formula & symmetry & system & theory & remark & result \\
\hline
ordered CdHf0.5Ti0.5O3 & R3 & ε = +3% along [0001], all other strain components zero & N12 & doubtful & hole effective mass mh* harmonically averaged over directions 1.817 m_e \\
Ba2Si3O8 & P2_1 & ε_biax = -1.5% in the (001) plane & DFT-PBEsol & doubtful: the cell isn't fully relaxed & hole effective mass mh* harmonically averaged over directions 4.685 m_e; strain-induced change in total energy 2.228 meV per atom; avg. in-plane stress (+ = tension) -1.541 GPa \\